Simulation summary

A sheet of GeSb2SeTe3 was studied in DFT-LDA (remark: doubtful), where its ionization energy equals 4.63 eV.
As measured, bulk BeTe (F-43m) has a band gap of 2.8 eV (indirect). Within HSE06 hybrid DFT, a (110) slab of B3 BeTe (6.0 Å slab) is found to have a computed VBM–CBM gap of 1.84 eV.
Within DFT (PBE), a (110) slab of Ba3Sr (No. 225) (13.7 Å slab) is found to have a D(E) averaged from about 0.2 eV below to about 0.2 eV above EF of 1.401 states/eV per atom.
The F_O defect (site 3 of 3) in Mg4ZnO5 (No. 166) (substituted fraction x = 1/20) was studied in HSEsol, where its computed largest energy gap near the Fermi level equals 3.714 eV and its computed energy of the lowest unoccupied state relative to the highest occupied state equals 0.000 eV.
Experimentally, AgInS2 (I-42d) has a band gap of 1.87 eV (chalcopyrite, 300 K). chalcopyrite AgInS2 (I-42d) was studied in HSE06@PBE, where its computed minimum direct energy gap equals 1.375 eV.
A (11-20) slab of InAlPSb (No. 160) (6.3 Å slab) was studied in DFT (PBEsol), where its ionization energy equals 5.00 eV.
The Si_Al defect (site 1 of 3) in InAl3O6 (No. 146) (substituted fraction x = 1/12) was studied in MACE-MPA-0+D3(BJ) (machine-learned potential), where its substitution energy E_sub equals 1.78 eV.
A (0001) slab of 4H-Ge (13.4 Å thick hydrogen-passivated film) was studied in rSCAN (remark: doubtful: it includes the strain energy of another functional's geometry), where its surface energy referenced to the bulk and molecular H2 equals 0.265 J m⁻².
Within HSE06@PBE, CdZnTe2 (P3m1) is found to have a computed largest energy gap near the Fermi level of 1.534 eV and a computed energy of the lowest unoccupied state relative to the highest occupied state of 1.534 eV.
A (001) slab of TaGaAs (No. 5) (4.5 Å slab) was studied in DFT (PBEsol), where its mean distance to the closest neighbouring atom equals 2.597 angstrom, its film thickness (nucleus to nucleus) equals 2.843 angstrom and its shortest interatomic distance equals 2.559 angstrom.
The Te_Se defect in Cu2AlGaSe4 (No. 82) (substituted fraction x = 1/16) was studied in DFT (PBE), where its lattice parameter a equals 5.692 angstrom, its unit-cell edge length c equals 11.25 angstrom, its average distance from the dopant site to its 4 nearest neighbors equals 2.586 angstrom and its relative change in volume per atom equals 1.508 %.
Al substituting for Zn in MgZnSn2O6 (R3) (1 in 4) was studied in r2SCAN meta-GGA, where its substitution energy E_sub equals -1.90 eV.